Simulation summary

[r2SCAN+rVV10] a free-standing (001) film of 10 cation layers cut from rutile (P42/mnm) TiO2, 2×2 cell, with 2 NH3 taken up on each face per 84 Å² cell (remark: not checked against measurements; these methods wrongly put other TiO2 phases below rutile): E − E(bulk P42/mnm rutile + free NH3) at 0 K = 306.5 meV per cation